Relaxed structures from a DFT study of an extra S atom in amorphous Ta2N

They can include metastable forms, forms that only their symmetry keeps from distorting, and reference structures, such as a clean host or a free molecule. Many lattices were held, and may come from another functional. Learned potentials proposed many of the starting structures, and made any amorphous part.

A cell of the glass with one added S atom (36 N, 1 S and 72 Ta atoms), relaxed in r2SCAN:
109
Lattice="11.782 -0.0307 0.1631 -0.0304 11.4613 0.0412 0.1618 0.0413 11.2557" pbc="T T T"
N 3.722 1.35 0.075
Ta 4.828 3.221 0.204
N 8.98 3.939 0.195
Ta 1.917 2.372 0.268
Ta 1.864 6.952 0.356
Ta 5.576 0.316 0.532
Ta 10.614 2.355 0.489
Ta 3.359 9.454 0.541
Ta 9.013 9.569 0.641
Ta 0.367 4.616 0.729
N 6.116 6.624 0.948
Ta 6.147 8.954 0.908
Ta 7.558 2.619 1.166
Ta 0.651 11.281 1.444
Ta 10.818 7.303 1.473
Ta 3.023 4.714 1.707
N 5.557 2.049 1.773
Ta 9.366 4.818 2.066
Ta 9.149 0.544 2.156
Ta 3.332 0.82 2.211
Ta 7.728 7.134 2.179
Ta 4.35 7.251 2.188
N 11.069 1.317 2.278
N 2.795 2.775 2.341
N 6.195 10.552 2.314
N 2.448 10.387 2.36
N 2.41 6.561 2.507
N 9.404 8.436 2.515
Ta 5.727 5.008 2.687
Ta 1.647 8.501 2.701
N 11.135 4.064 2.829
Ta 0.811 2.696 2.862
Ta 0.53 5.83 3.205
Ta 4.531 9.827 3.347
Ta 6.119 0.897 3.379
Ta 10.86 9.477 3.542
Ta 7.742 9.768 3.453
N 8.765 5.136 4.004
N 9.413 10.9 4.043
Ta 7.544 3.449 4.152
Ta 11.112 0.732 4.281
Ta 3.562 3.153 4.254
N 5.56 3.343 4.323
Ta 9.846 6.901 4.313
N 7.85 7.64 4.322
Ta 1.585 10.589 4.359
Ta 3.099 6.17 4.474
Ta 5.807 7.602 4.569
Ta 10.26 3.83 4.826
Ta 3.914 0.532 5.044
N 0.086 2.481 5.019
Ta 8.471 0.944 5.162
N 11.368 5.735 5.299
N 10.418 8.594 5.416
Ta 1.082 4.29 5.725
Ta 0.636 7.732 5.726
Ta 7.835 5.835 5.778
N 3.2 4.461 5.923
Ta 5.29 4.887 5.854
Ta 3.436 8.958 5.939
N 4.39 6.958 5.959
Ta 6.216 10.429 6.037
Ta 1.422 1.204 6.141
Ta 5.902 1.907 6.221
Ta 8.4 8.537 6.274
N 2.477 10.85 6.324
Ta 10.554 10.479 6.482
N 8.368 10.611 6.497
Ta 8.087 3.376 7.049
Ta 10.777 2.153 7.112
Ta 10.558 5.434 7.242
N 1.231 2.852 7.354
Ta 3.087 6.055 7.402
N 2.063 8.046 7.371
Ta 5.797 7.507 7.458
N 11.863 0.346 7.627
Ta 3.374 2.986 7.628
N 4.824 9.454 7.603
Ta 3.99 0.033 7.691
N 6.14 0.4 7.845
Ta 1.131 9.998 7.811
Ta 8.294 0.609 7.91
Ta 5.585 4.886 8.632
Ta 8.203 6.139 8.604
Ta 0.714 7.025 8.666
S 7.707 8.611 8.684
N 10.259 6.785 8.843
Ta 0.499 3.91 8.885
Ta 10.233 8.899 8.967
N 7.459 4.101 9.06
Ta 3.31 8.713 9.085
Ta 6.223 2.148 9.225
N 4.422 3.318 9.397
Ta 5.906 10.349 9.437
Ta 9.31 3.069 9.461
Ta 11.222 0.319 9.555
Ta 2.878 4.784 9.935
N 9.559 10.629 9.889
Ta 2.794 0.033 10.114
N 0.783 5.669 10.212
N 5.062 8.681 10.381
Ta 10.283 5.562 10.511
Ta 8.416 0.604 10.678
Ta 4.808 6.642 10.669
Ta 0.722 9.214 10.726
N 0.692 1.111 10.822
N 10.591 8.349 11.012
Ta 7.302 5.1 11.099
N 7.267 10.395 11.104

A cell of the glass after its guest was taken out (36 N and 72 Ta atoms), relaxed in r2SCAN:
108
Lattice="11.782 -0.0307 0.1631 -0.0304 11.4613 0.0412 0.1618 0.0413 11.2557" pbc="T T T"
N 3.728 1.364 0.098
Ta 4.834 3.229 0.208
N 8.997 3.965 0.177
Ta 1.91 2.378 0.261
Ta 1.874 6.949 0.373
Ta 5.564 0.32 0.539
Ta 10.618 2.348 0.482
Ta 3.362 9.441 0.54
Ta 9.013 9.559 0.606
Ta 0.363 4.618 0.725
Ta 6.163 8.945 0.883
N 6.13 6.628 0.95
Ta 7.58 2.626 1.147
Ta 0.639 11.269 1.426
Ta 10.838 7.312 1.495
Ta 3.027 4.709 1.711
N 5.608 2.087 1.767
Ta 9.153 0.529 2.134
Ta 9.375 4.822 2.057
Ta 3.302 0.807 2.213
Ta 7.737 7.138 2.197
Ta 4.363 7.247 2.185
N 11.068 1.31 2.276
N 2.794 2.771 2.345
N 6.2 10.545 2.313
N 2.438 10.37 2.353
N 2.423 6.555 2.524
N 9.407 8.438 2.522
Ta 5.745 5.007 2.687
Ta 1.643 8.489 2.707
N 11.138 4.061 2.827
Ta 0.809 2.687 2.866
Ta 0.538 5.819 3.216
Ta 4.529 9.817 3.341
Ta 6.11 0.893 3.368
Ta 7.738 9.759 3.457
Ta 10.855 9.474 3.564
N 8.771 5.133 3.982
N 9.398 10.903 4.026
Ta 7.549 3.436 4.149
Ta 11.102 0.723 4.287
Ta 3.569 3.153 4.257
N 5.566 3.336 4.33
Ta 9.849 6.909 4.325
N 7.854 7.651 4.349
Ta 1.581 10.587 4.356
Ta 3.116 6.177 4.489
Ta 5.802 7.594 4.568
Ta 10.261 3.827 4.824
Ta 3.916 0.52 5.026
N 0.082 2.476 5.022
Ta 8.471 0.946 5.167
N 11.365 5.722 5.309
N 10.419 8.59 5.443
Ta 1.092 4.286 5.737
Ta 7.843 5.823 5.745
Ta 0.635 7.718 5.728
N 3.208 4.464 5.923
Ta 5.309 4.881 5.873
N 4.422 6.957 5.991
Ta 3.435 8.954 5.952
Ta 1.425 1.204 6.142
Ta 6.226 10.387 6.14
Ta 5.905 1.9 6.207
Ta 8.368 8.535 6.333
N 2.474 10.846 6.322
Ta 10.563 10.47 6.507
N 8.395 10.582 6.516
Ta 8.071 3.385 7.044
Ta 10.769 2.15 7.114
Ta 10.543 5.405 7.253
N 1.235 2.85 7.363
Ta 3.091 6.053 7.401
N 2.062 8.045 7.368
Ta 5.826 7.582 7.452
N 11.869 0.353 7.635
Ta 3.373 2.988 7.632
N 4.784 9.471 7.635
Ta 3.979 0.059 7.691
N 6.132 0.405 7.844
Ta 1.142 9.998 7.81
Ta 8.284 0.613 7.903
Ta 8.181 6.175 8.509
Ta 0.724 7 8.647
Ta 5.574 4.914 8.671
N 10.212 6.815 8.801
Ta 0.484 3.904 8.897
Ta 10.261 8.894 8.967
N 7.453 4.119 9.053
Ta 3.288 8.694 9.088
Ta 6.212 2.158 9.216
N 4.423 3.33 9.403
Ta 9.298 3.087 9.46
Ta 5.849 10.38 9.455
Ta 11.202 0.306 9.557
N 9.506 10.588 9.832
Ta 2.882 4.797 9.935
Ta 2.807 0.039 10.129
N 0.769 5.679 10.212
N 5.089 8.676 10.329
Ta 10.266 5.621 10.495
Ta 8.415 0.604 10.667
Ta 4.822 6.657 10.674
Ta 0.718 9.197 10.716
N 0.692 1.112 10.806
N 10.594 8.305 11.004
Ta 7.323 5.126 11.083
N 7.256 10.389 11.063

A cell of the glass with one added S atom (36 N, 1 S and 72 Ta atoms), relaxed in r2SCAN:
109
Lattice="11.5272 -0.1312 -0.1711 -0.134 11.6302 0.1434 -0.1839 0.1497 11.1985" pbc="T T T"
N 4.263 2.067 0.055
N 0.558 0.23 0.19
Ta 10.594 4.017 0.158
Ta 11.174 6.914 0.212
Ta 1.871 1.949 0.263
Ta 6.874 7.71 0.309
N 8.531 3.634 0.537
Ta 4.435 6.343 0.566
N 9.001 7.487 0.722
N 5.133 4.429 0.773
Ta 2.253 8.362 0.784
Ta 1.832 4.964 0.906
Ta 5.814 1.021 1.018
Ta 4.779 9.953 1.033
Ta 10.657 1.221 1.142
N 0.223 8.807 1.266
Ta 8.696 5.52 1.567
N 2.748 10.334 1.583
Ta 3.828 3.205 1.815
N 4.082 7.957 1.886
Ta 8.367 11.348 1.891
Ta 0.683 10.73 2.045
Ta 8.182 2.545 2.344
N 10.454 3.15 2.334
Ta 8.319 8.634 2.568
Ta 5.994 4.786 2.715
Ta 3.16 0.39 2.793
N 7.054 0.878 2.811
N 2.253 4.253 2.871
Ta 0.935 2.579 3.018
Ta 3.255 6.173 2.988
Ta 0.23 5.197 3.137
Ta 5.84 7.73 3.224
Ta 0.69 7.967 3.192
S 9.942 6.841 3.301
Ta 3.28 9.143 3.438
Ta 6.13 10.597 3.365
N 8.042 4.472 3.486
N 11.232 9.868 3.46
Ta 5.444 1.92 3.688
Ta 10.543 0.164 4.02
N 8.541 10.51 4.023
Ta 9.744 3.421 4.461
Ta 7.952 6.293 4.61
N 3.718 1.407 4.685
Ta 3.169 3.694 4.682
N 11.359 1.983 4.822
Ta 10.02 8.959 4.846
Ta 7.704 0.77 5.035
Ta 1.24 10.131 5.067
Ta 2.076 6.516 5.215
Ta 4.908 5.859 5.333
Ta 4.298 11.018 5.282
Ta 1.743 1.225 5.384
Ta 6.743 3.648 5.363
N 6.219 7.509 5.375
N 0.526 8.118 5.37
Ta 10.793 6.194 5.529
Ta 7.287 9.297 5.699
N 3.039 9.334 5.771
N 8.433 2.658 6.08
N 4.704 4.01 6.263
Ta 0.465 3.874 6.377
Ta 4.57 1.867 6.563
N 2.441 2.885 6.577
N 9.283 9.742 6.559
Ta 10.125 1.624 6.704
Ta 4.593 8.347 6.71
N 1.053 5.955 6.94
Ta 11.194 10.637 7.091
Ta 7.111 6.562 7.159
Ta 9.011 4.516 7.329
Ta 1.59 8.156 7.315
Ta 2.877 4.787 7.465
Ta 5.774 11.032 7.542
Ta 9.412 7.949 7.588
Ta 2.666 10.845 7.599
Ta 7.306 1.838 7.81
Ta 8.564 10.938 8.03
N 0.113 2.414 8.123
Ta 5.712 4.014 8.157
N 3.36 7.389 8.238
Ta 2.159 1.738 8.342
Ta 11.249 5.998 8.386
N 9.146 1.368 8.689
Ta 6.838 8.822 8.846
N 1.082 11.42 8.858
N 7.051 5.348 8.957
Ta 5.087 6.51 9.085
N 9.773 4.558 9.247
N 10.287 10.386 9.202
Ta 11.024 0.78 9.362
Ta 4.611 1.198 9.499
Ta 0.735 3.809 9.499
Ta 3.869 9.12 9.537
Ta 0.487 9.231 9.472
N 6.662 2.773 9.6
N 10.291 7.699 9.556
Ta 8.517 6.481 9.84
Ta 2.188 6.655 9.835
Ta 3.607 4.05 10.219
Ta 6.664 11.137 10.407
N 0.389 5.63 10.541
Ta 8.292 1.968 10.599
N 5.656 9.379 10.622
Ta 9.121 9.484 10.703
Ta 2.209 11.201 10.701
Ta 6.598 4.543 10.895
N 8.757 11.555 11.119

A cell of the glass with one added S atom (36 N, 1 S and 72 Ta atoms), relaxed in r2SCAN:
109
Lattice="11.5272 -0.1312 -0.1711 -0.134 11.6302 0.1434 -0.1839 0.1497 11.1985" pbc="T T T"
N 9.005 11.378 0.015
N 0.543 0.216 0.231
S 3.874 1.531 0.196
Ta 10.566 3.989 0.161
Ta 11.164 6.874 0.344
Ta 1.558 2.065 0.4
Ta 6.908 7.58 0.368
N 8.494 3.625 0.534
Ta 4.394 6.278 0.59
N 5.095 4.289 0.726
Ta 2.23 8.42 0.759
Ta 1.785 4.999 0.943
N 9.031 7.449 0.858
Ta 5.968 0.853 1.101
Ta 4.804 9.832 1.084
Ta 10.572 1.19 1.185
N 0.164 8.867 1.253
N 2.79 10.371 1.586
Ta 8.761 5.523 1.715
Ta 3.72 3.31 1.899
N 4.043 7.918 1.903
Ta 8.382 11.275 1.989
Ta 0.699 10.728 2.088
Ta 8.149 2.514 2.348
N 10.346 3.144 2.336
Ta 8.414 8.522 2.647
Ta 5.957 4.777 2.711
Ta 3.153 0.456 2.821
N 7.07 0.82 2.916
N 2.162 4.342 2.934
Ta 3.278 6.184 3.028
Ta 0.796 2.682 3.098
Ta 0.142 5.309 3.197
Ta 5.859 7.699 3.217
Ta 0.568 7.985 3.207
Ta 3.249 9.162 3.436
N 7.958 4.456 3.486
N 11.222 9.865 3.494
Ta 6.107 10.534 3.454
Ta 5.427 1.918 3.672
Ta 10.539 0.164 4.05
N 8.543 10.455 4.083
Ta 9.691 3.496 4.436
Ta 8.142 6.365 4.476
Ta 3.118 3.693 4.695
N 3.738 1.437 4.751
N 11.307 2.001 4.83
Ta 10.044 8.982 4.911
Ta 7.739 0.786 5.027
Ta 1.238 10.133 5.101
Ta 2.065 6.556 5.246
Ta 6.788 3.67 5.301
Ta 4.936 5.847 5.34
Ta 4.245 11.025 5.302
Ta 1.739 1.246 5.426
N 6.254 7.497 5.377
N 0.513 8.119 5.373
Ta 10.768 6.262 5.573
Ta 7.317 9.272 5.723
N 3.026 9.337 5.84
N 8.464 2.637 6.056
N 4.702 3.954 6.173
Ta 0.407 3.959 6.261
N 2.242 2.977 6.543
Ta 4.694 1.804 6.603
N 9.312 9.749 6.625
Ta 10.177 1.641 6.715
Ta 4.611 8.351 6.714
N 1.089 5.993 6.99
Ta 7.176 6.498 7.082
Ta 11.239 10.663 7.145
Ta 1.595 8.199 7.332
Ta 8.971 4.465 7.37
Ta 2.836 4.73 7.484
Ta 9.421 7.96 7.638
Ta 5.834 10.991 7.562
Ta 2.714 10.891 7.658
Ta 7.383 1.823 7.789
Ta 5.768 4.029 8.062
Ta 8.602 10.906 8.104
N 0.084 2.434 8.195
Ta 2.141 1.808 8.328
N 3.386 7.448 8.261
Ta 11.233 6.024 8.412
N 4.004 2.784 8.481
N 9.14 1.346 8.741
Ta 6.872 8.748 8.845
N 7.128 5.299 8.922
N 1.12 11.453 8.912
Ta 5.102 6.474 9.059
N 9.842 4.519 9.258
N 10.332 10.378 9.27
Ta 10.995 0.77 9.413
Ta 4.971 1.113 9.429
Ta 0.678 3.856 9.526
Ta 3.907 9.149 9.544
Ta 0.493 9.209 9.542
N 6.569 2.742 9.597
N 10.311 7.704 9.646
Ta 8.51 6.49 9.847
Ta 2.213 6.652 9.835
Ta 3.573 4.005 10.194
Ta 6.791 10.962 10.536
Ta 8.2 1.913 10.626
N 0.377 5.674 10.567
N 5.69 9.23 10.664
Ta 2.24 11.314 10.715
Ta 9.206 9.429 10.805
Ta 6.59 4.526 10.888

A cell of the glass with one added S atom (36 N, 1 S and 72 Ta atoms), relaxed in r2SCAN:
109
Lattice="11.5952 0.0112 0.1437 0.0127 11.5735 0.2392 0.1393 0.2396 11.2834" pbc="T T T"
Ta 4.705 2.846 0.269
N 1.572 6.432 0.342
Ta 6.457 5.366 0.458
Ta 11.198 7.271 0.511
Ta 3.69 10.203 0.577
Ta 0.803 10.275 0.631
Ta 6.425 9.833 0.783
Ta 3.49 5.605 0.891
N 6.493 1.749 0.981
Ta 9.466 9.737 0.957
N 9.316 7.551 1.225
Ta 2.366 1.225 1.428
Ta 1.002 3.948 1.446
N 10.774 5.084 1.549
N 5.082 4.387 1.7
Ta 8.049 0.493 1.808
Ta 1.865 7.712 1.949
Ta 8.638 5.327 2.026
Ta 7.434 7.745 1.952
Ta 9.956 2.929 2.275
Ta 4.498 7.974 2.344
Ta 4.945 0.735 2.355
N 7.983 9.839 2.478
Ta 6.689 3.052 2.673
Ta 11.469 0.445 2.818
Ta 3.68 3.369 2.971
Ta 11.52 9.11 3.167
Ta 2.737 10.363 3.2
Ta 5.749 5.663 3.32
N 8.32 2.041 3.512
Ta 10.982 5.927 3.49
Ta 6.109 9.918 3.57
N 6.402 7.644 3.716
Ta 2.127 5.536 3.844
N 0.898 7.364 3.89
N 9.894 7.927 3.899
Ta 9.122 9.922 4.247
N 5.309 3.89 4.268
N 4.245 9.114 4.266
Ta 2.479 1.223 4.436
Ta 0.415 3.194 4.433
Ta 6.987 0.601 4.481
Ta 8.625 3.977 4.646
Ta 9.732 1.196 4.739
N 2.537 3.449 4.678
Ta 8.305 6.871 4.708
N 0.412 5.183 5.076
Ta 2.382 8.26 5.062
N 2.434 10.576 5.345
Ta 0.419 10.735 5.337
Ta 5.384 7.775 5.498
Ta 5.425 2.458 5.617
Ta 4.166 5.211 5.709
Ta 11.023 7.938 5.69
N 10.365 2.867 5.837
Ta 4.481 10.929 5.763
N 8.504 11.322 5.836
N 3.765 1.292 6.079
N 7.267 3.049 6.458
Ta 10.294 5.271 6.452
Ta 7.126 9.914 6.533
Ta 2.63 3.074 6.741
Ta 6.873 5.172 6.707
Ta 1.531 5.795 6.797
Ta 0.086 1.415 6.954
N 5.093 9.193 7.098
N 5.211 6.397 7.225
Ta 9.801 10.742 7.342
Ta 8.987 7.947 7.482
Ta 9.072 3.003 7.603
Ta 1.006 8.913 7.565
Ta 3.58 7.653 7.835
N 0.3 10.896 7.814
N 9.749 1.088 7.852
S 6.508 0.264 8.034
Ta 4.071 1.103 8.119
N 1.861 1.721 8.171
Ta 6.519 7.763 8.29
Ta 6.427 2.885 8.489
Ta 0.404 3.651 8.489
N 1.548 7.091 8.498
N 2.738 9.497 8.537
N 10.131 4.625 8.592
Ta 11.062 6.661 8.81
Ta 4.696 10.116 9.028
Ta 8.172 5.286 9.056
Ta 5.034 5.398 9.175
Ta 1.869 11.299 9.224
Ta 7.85 10.018 9.518
Ta 10.792 9.522 9.711
Ta 9.362 0.817 9.83
N 4.719 2.058 9.775
Ta 1.962 5.532 9.865
N 3.69 6.906 9.935
Ta 2.596 2.611 10.016
N 6.446 4.196 10.154
Ta 2.303 8.457 10.357
Ta 6.186 0.758 10.538
N 3.606 4.42 10.47
Ta 8.704 7.579 10.53
N 0.804 3.662 10.627
Ta 5.409 7.881 10.742
N 1.873 0.767 10.822
Ta 10.546 4.737 10.857
N 10.883 11.288 10.987
Ta 8.112 3.119 11.137
N 8.573 5.314 11.139
N 8.119 11.304 11.319
Ta 11.442 1.742 11.428

A cell of the glass after its guest was taken out (36 N and 72 Ta atoms), relaxed in r2SCAN:
108
Lattice="11.5952 0.0112 0.1437 0.0127 11.5735 0.2392 0.1393 0.2396 11.2834" pbc="T T T"
Ta 4.72 2.833 0.253
N 1.569 6.409 0.347
Ta 6.452 5.373 0.46
Ta 11.198 7.263 0.511
Ta 3.668 10.209 0.554
Ta 0.79 10.263 0.623
Ta 6.404 9.839 0.786
Ta 3.488 5.589 0.9
N 6.487 1.753 0.988
Ta 9.471 9.741 0.961
N 9.309 7.558 1.214
Ta 2.354 1.217 1.431
Ta 0.992 3.95 1.446
N 10.768 5.08 1.543
N 5.09 4.382 1.712
Ta 8.032 0.482 1.784
Ta 1.877 7.711 1.937
Ta 7.434 7.755 1.947
Ta 8.638 5.321 2.027
Ta 9.951 2.924 2.271
Ta 4.936 0.747 2.374
Ta 4.505 7.961 2.374
N 7.978 9.838 2.48
Ta 6.694 3.059 2.677
Ta 11.441 0.418 2.804
Ta 3.69 3.366 2.982
Ta 11.517 9.099 3.161
Ta 2.74 10.353 3.205
Ta 5.79 5.657 3.351
N 8.322 2.032 3.506
Ta 10.991 5.926 3.486
Ta 6.101 9.932 3.561
N 6.434 7.661 3.73
Ta 2.122 5.524 3.836
N 0.901 7.349 3.885
N 9.887 7.941 3.895
N 5.303 3.894 4.296
N 4.246 9.097 4.261
Ta 9.121 9.934 4.259
Ta 2.478 1.212 4.444
Ta 0.427 3.182 4.417
Ta 6.98 0.615 4.486
N 2.542 3.443 4.692
Ta 8.622 3.964 4.662
Ta 8.321 6.837 4.692
Ta 9.73 1.202 4.751
N 0.421 5.159 5.063
Ta 2.367 8.26 5.051
Ta 0.4 10.739 5.332
N 2.42 10.565 5.357
Ta 5.388 7.78 5.5
Ta 5.428 2.424 5.638
Ta 4.16 5.212 5.716
Ta 11.006 7.963 5.695
N 10.38 2.868 5.843
Ta 4.484 10.94 5.761
N 8.458 11.351 5.869
N 3.74 1.289 6.087
Ta 10.312 5.275 6.446
N 7.279 3.048 6.476
Ta 7.091 9.955 6.608
Ta 6.889 5.185 6.706
Ta 2.666 3.072 6.758
Ta 1.527 5.814 6.796
Ta 0.108 1.415 6.956
N 5.092 9.168 7.098
N 5.216 6.39 7.224
Ta 8.944 7.945 7.439
Ta 9.765 10.771 7.357
Ta 1.026 8.933 7.545
Ta 9.083 3.014 7.615
Ta 3.583 7.649 7.83
N 0.293 10.904 7.836
N 9.775 1.109 7.854
Ta 4.184 1.078 8.096
N 1.913 1.699 8.183
Ta 6.517 7.759 8.31
Ta 6.421 2.904 8.47
Ta 0.419 3.659 8.472
N 1.546 7.107 8.505
N 2.753 9.494 8.528
N 10.149 4.646 8.581
Ta 11.054 6.694 8.806
Ta 4.75 10.099 8.992
Ta 8.181 5.294 9.069
Ta 5.03 5.383 9.171
Ta 1.898 11.289 9.219
Ta 7.809 10.059 9.502
Ta 10.805 9.547 9.704
Ta 9.298 0.815 9.806
N 4.713 2.039 9.77
Ta 1.965 5.526 9.857
N 3.686 6.898 9.925
Ta 2.597 2.604 10.018
N 6.451 4.2 10.16
Ta 2.266 8.441 10.325
Ta 6.205 0.763 10.496
N 3.601 4.41 10.475
Ta 8.709 7.609 10.506
N 0.8 3.655 10.619
N 1.901 0.738 10.822
Ta 10.536 4.737 10.845
Ta 5.373 7.884 10.776
N 10.86 11.308 10.97
Ta 8.117 3.13 11.155
N 8.569 5.331 11.151
N 8.095 11.29 11.323
Ta 11.43 1.736 11.422

A cell of the glass with one added S atom (36 N, 1 S and 72 Ta atoms), relaxed in r2SCAN:
109
Lattice="11.5952 0.0112 0.1437 0.0127 11.5735 0.2392 0.1393 0.2396 11.2834" pbc="T T T"
Ta 4.67 2.871 0.289
N 1.643 6.518 0.341
Ta 6.421 5.464 0.502
Ta 11.24 7.307 0.508
Ta 3.687 10.216 0.478
Ta 0.804 10.298 0.559
N 6.498 1.737 0.795
Ta 6.384 9.925 0.79
Ta 9.465 9.772 0.927
Ta 3.387 5.442 1.145
N 9.342 7.595 1.241
Ta 2.446 1.171 1.288
Ta 1.016 3.691 1.445
N 10.838 5.064 1.549
Ta 8.075 0.516 1.825
N 5.15 4.396 1.781
Ta 1.965 7.734 1.929
Ta 8.657 5.394 1.99
Ta 7.451 7.823 1.975
Ta 5.019 0.704 2.146
Ta 9.984 2.997 2.274
Ta 6.833 3.102 2.385
Ta 4.594 7.934 2.396
N 7.987 9.941 2.483
Ta 11.485 0.547 2.753
Ta 11.58 9.113 3.108
Ta 2.871 10.348 3.157
Ta 3.982 3.38 3.266
N 8.308 2.081 3.358
Ta 5.959 5.622 3.473
Ta 10.983 5.926 3.471
Ta 6.182 10.01 3.665
N 6.501 7.719 3.765
N 9.957 7.869 3.821
Ta 2.116 5.37 3.903
N 0.962 7.327 3.862
N 5.998 3.734 4.22
N 4.303 9.092 4.229
Ta 9.24 9.975 4.16
Ta 2.461 1.208 4.265
N 2.153 3.248 4.283
Ta 0.102 3.157 4.503
Ta 9.501 1.093 4.61
Ta 8.488 3.909 4.593
Ta 8.332 6.837 4.669
S 6.634 0.355 4.959
Ta 2.372 8.274 5.007
N 0.303 5.172 5.079
Ta 0.426 10.84 5.22
N 2.458 10.566 5.315
Ta 5.43 7.769 5.494
Ta 5.433 2.4 5.619
Ta 10.964 8.046 5.631
Ta 4.45 10.905 5.842
N 10.065 2.88 5.866
Ta 4.046 5.435 5.896
N 3.692 1.272 5.978
N 9.045 9.011 6.008
Ta 2.584 3.102 6.415
Ta 10.187 5.293 6.5
Ta 7.136 9.785 6.47
N 7.297 2.969 6.553
Ta 6.916 5.218 6.667
Ta 1.471 5.823 6.763
Ta 11.49 1.48 7.051
N 5.079 9.21 7.064
Ta 9.827 10.642 7.227
N 5.237 6.458 7.281
Ta 7.271 0.695 7.384
Ta 1.012 8.976 7.471
N 9.398 0.997 7.654
Ta 8.986 7.832 7.709
N 0.267 10.979 7.731
Ta 9.078 3.061 7.775
Ta 3.575 7.744 7.824
Ta 4.08 1.186 8.013
N 1.829 1.889 8.036
Ta 6.44 7.833 8.316
Ta 0.428 3.681 8.432
Ta 6.201 3.086 8.462
N 1.547 7.151 8.456
N 2.742 9.59 8.463
N 10.144 4.697 8.663
Ta 11.094 6.678 8.863
Ta 4.763 10.241 8.911
Ta 8.142 5.346 9.09
Ta 1.851 11.385 9.102
Ta 5.013 5.495 9.268
Ta 7.798 10.017 9.448
N 4.662 2.165 9.707
Ta 10.802 9.558 9.651
Ta 9.292 0.74 9.75
N 3.645 7.016 9.813
Ta 1.947 5.621 9.9
Ta 2.575 2.695 9.956
N 6.426 4.27 10.219
Ta 6.188 0.811 10.28
Ta 2.194 8.535 10.251
N 0.778 3.697 10.622
N 3.555 4.499 10.566
Ta 8.708 7.608 10.573
N 1.821 0.828 10.696
Ta 5.281 7.954 10.788
Ta 10.548 4.756 10.873
N 10.849 11.294 10.946
Ta 8.126 3.149 11.043
N 8.559 5.39 11.147
N 8.054 11.307 11.266
Ta 11.41 1.747 11.35

A cell of the glass after its guest was taken out (36 N and 72 Ta atoms), relaxed in r2SCAN:
108
Lattice="11.5952 0.0112 0.1437 0.0127 11.5735 0.2392 0.1393 0.2396 11.2834" pbc="T T T"
Ta 4.671 2.858 0.29
N 1.648 6.523 0.317
Ta 6.42 5.456 0.522
Ta 11.23 7.31 0.511
Ta 3.69 10.199 0.477
Ta 0.808 10.285 0.567
N 6.491 1.718 0.769
Ta 6.38 9.906 0.782
Ta 9.45 9.762 0.938
Ta 3.37 5.391 1.145
N 9.332 7.593 1.248
Ta 2.45 1.161 1.284
Ta 1.01 3.692 1.456
N 10.837 5.064 1.55
N 5.148 4.382 1.784
Ta 7.999 0.502 1.877
Ta 1.968 7.702 1.926
Ta 8.666 5.38 1.999
Ta 7.433 7.799 1.991
Ta 5.007 0.699 2.147
Ta 9.982 2.974 2.265
Ta 6.852 3.095 2.336
Ta 4.591 7.93 2.422
N 7.971 9.915 2.473
Ta 11.476 0.543 2.776
Ta 11.586 9.122 3.127
Ta 2.861 10.327 3.145
Ta 3.978 3.362 3.251
N 8.3 2.055 3.358
Ta 5.938 5.57 3.53
Ta 10.993 5.931 3.473
Ta 6.188 10.107 3.671
N 6.501 7.681 3.785
N 9.952 7.886 3.829
Ta 2.124 5.371 3.907
N 0.965 7.335 3.872
Ta 2.432 1.195 4.243
N 6.097 3.612 4.161
N 4.328 9.108 4.21
Ta 9.196 9.964 4.165
N 2.152 3.253 4.271
Ta 0.089 3.146 4.492
Ta 9.441 1.051 4.631
Ta 8.438 3.858 4.596
Ta 8.334 6.809 4.673
Ta 2.368 8.306 5.016
N 0.302 5.162 5.073
Ta 0.445 10.836 5.246
N 2.495 10.585 5.297
Ta 5.431 7.793 5.496
Ta 10.953 8.055 5.636
Ta 5.454 2.471 5.673
N 10.039 2.88 5.846
Ta 4.495 10.956 5.826
N 3.724 1.318 5.93
Ta 4.058 5.417 5.922
N 9.041 9.038 6.02
Ta 2.549 3.103 6.396
Ta 7.135 9.863 6.423
Ta 10.19 5.291 6.508
N 7.298 2.958 6.57
Ta 6.931 5.236 6.695
Ta 1.469 5.829 6.757
Ta 11.49 1.487 7.04
N 5.1 9.241 7.053
N 5.243 6.471 7.28
Ta 9.821 10.655 7.25
Ta 7.255 0.714 7.383
Ta 0.999 8.979 7.485
N 9.403 1.007 7.647
Ta 8.976 7.85 7.703
N 0.283 10.993 7.705
Ta 9.091 3.063 7.803
Ta 3.579 7.756 7.82
Ta 4.085 1.203 7.985
N 1.837 1.893 8.026
Ta 6.445 7.858 8.306
Ta 0.427 3.686 8.43
Ta 6.213 3.085 8.485
N 1.544 7.155 8.454
N 2.745 9.596 8.451
N 10.149 4.712 8.669
Ta 11.09 6.684 8.863
Ta 4.766 10.248 8.899
Ta 8.141 5.361 9.097
Ta 1.869 11.39 9.092
Ta 5.02 5.501 9.262
Ta 7.788 10.033 9.445
N 4.661 2.159 9.704
Ta 10.793 9.556 9.674
Ta 9.298 0.734 9.751
N 3.652 7.022 9.799
Ta 1.956 5.62 9.886
Ta 2.572 2.694 9.958
N 6.424 4.28 10.233
Ta 6.199 0.8 10.252
Ta 2.203 8.536 10.254
N 3.563 4.497 10.549
N 0.785 3.71 10.621
Ta 8.692 7.621 10.579
N 1.832 0.809 10.69
Ta 5.29 7.941 10.783
Ta 10.55 4.762 10.878
Ta 8.123 3.139 11.025
N 10.85 11.294 10.966
N 8.561 5.39 11.151
Ta 11.439 1.742 11.345
N 8.059 11.314 11.288
